Computed values

With ωB97X-D3(BJ), we obtain for the gas-phase abstraction Rh(EtCp)(cod) + OH → Rh(cyclo[C(CHCH3)CHCHCHCH])(cod) + H2O (cod: 1,5-cyclooctadiene) a new O–H bond length in the second product of 0.96 angstrom, a Mayer bond order (MBO) of the newly formed O–H bond in the second product of 1.00 and a q_Hirshfeld(O) in product 2 of -0.33 e.